DFT results

Q: What does r²SCAN give for wurtzite-derived Mg2SbN3 (T/K = 300)?
A: The 50% thermal conductivity accumulation frequency is 69 cm⁻¹ and the 90% thermal conductivity accumulation frequency is 211 cm⁻¹.

Q: What does r²SCAN give for Cs2Al2Sb2O7 (P-3m1) (at 600 K)?
A: The 50% thermal conductivity accumulation frequency is 43 cm⁻¹ and the 90% thermal conductivity accumulation frequency is 248 cm⁻¹.

Task: estimate the r²SCAN+rVV10 result for antifluorite potassium selenide (T/K = 300).
Answer: 50% thermal conductivity accumulation frequency 53 cm⁻¹ and 90% thermal conductivity accumulation frequency 108 cm⁻¹

Q: What does r²SCAN give for orthorhombic neodymium oxytungstate (Nd2WO6) (P2_12_12_1) (T/K = 300)?
A: The 50% thermal conductivity accumulation frequency is 41 cm⁻¹ and the 90% thermal conductivity accumulation frequency is 100 cm⁻¹.

Task: estimate the r²SCAN+rVV10 result for monoclinic Sr2Mg2Sb3 (C2/m) (T/K = 300).
Answer: 50% thermal conductivity accumulation frequency 45 cm⁻¹ and 90% thermal conductivity accumulation frequency 91 cm⁻¹

Task: estimate the r²SCAN+U result for triclinic InV2O6 (P-1) (T/K = 600).
Answer: 50% thermal conductivity accumulation frequency 63 cm⁻¹ and 90% thermal conductivity accumulation frequency 374 cm⁻¹

Q: What does r²SCAN give for monoclinic BaCaCuO3 (C2/m) (T/K = 300)?
A: The 50% thermal conductivity accumulation frequency is 60 cm⁻¹ and the 90% thermal conductivity accumulation frequency is 218 cm⁻¹.

Task: estimate the r²SCAN result for Nb3Te (Pm-3n) (at 300 K).
Answer: 50% thermal conductivity accumulation frequency 123 cm⁻¹ and 90% thermal conductivity accumulation frequency 196 cm⁻¹

Task: estimate the r²SCAN+U result for tetragonal Mg6ZnVO8 (P4/mmm) (T/K = 300).
Answer: 50% thermal conductivity accumulation frequency 75 cm⁻¹ and 90% thermal conductivity accumulation frequency 296 cm⁻¹

Task: estimate the r²SCAN result for rhombohedral Ca3Sc2(SeO3)6 (R-3c) (T/K = 600).
Answer: 50% thermal conductivity accumulation frequency 46 cm⁻¹ and 90% thermal conductivity accumulation frequency 116 cm⁻¹

Task: estimate the r²SCAN+U result for monoclinic Sr2FePtO6 (P2_1/c) (T/K = 300).
Answer: 50% thermal conductivity accumulation frequency 60 cm⁻¹ and 90% thermal conductivity accumulation frequency 185 cm⁻¹

Task: estimate the r²SCAN result for rhombohedral magnesium zirconate (MgZrO3) (R-3) (T/K = 600).
Answer: 50% thermal conductivity accumulation frequency 73 cm⁻¹ and 90% thermal conductivity accumulation frequency 257 cm⁻¹